Q: What does HSE06 give for Ca2TiSnO6 (space group P4/mmm)?
A: The calculated energy band gap is 4.43 eV.

Q: What does MACE-MPA-0+D3(BJ) (machine-learned potential) give for cubic BaPbZr₂O₆ (space group No. 225)?
A: The V/N is 14.9 Å³/atom.

Q: What does LDA give for Ba4Y2ScSbSe10 (space group Cm) (remark: doubtful: it includes the strain energy of another functional's geometry)?
A: The E_f is -1.72 eV/atom.

Task: estimate the vdW-DF-cx result for Zr3CN2 (space group C2/m) (C2/m order with 44% unlike pairs).
Answer: E_f -1.87 eV/atom

Q: What does r2SCAN give for Ta4Ru2N3 (space group C2/m) (+1.5% biaxial strain in the (001) plane, other dimensions held)?
A: The electronic density of states near the Fermi level (within about 0.2 eV) is 0.559 states/eV per atom, the energy difference ΔE with respect to the unstrained lattice is 10.56 meV/atom and the average in-plane stress (σxx + σyy)/2 (tensile > 0) is 8.878 GPa.

Task: estimate the PBEsol result for monoclinic Ag₄PdCuSn₂ (space group No. 6).
Answer: E_f -0.10 eV/atom

Task: estimate the SevenNet-l3i5 (machine-learned potential) result for cubic WO₃ (space group No. 221) (uniaxial strain ∥ [001]: +1.6%, transverse dimensions constant) (remark: without LO-TO splitting).
Answer: top zone-centre optical mode 583 1/cm

Task: estimate the r2SCAN result for rhombohedral ordered W₀.₇₅Mo₀.₂₅ (space group No. 166) (ε_biax = -1% in the (0001) plane).
Answer: V/N 15.7 Å³/atom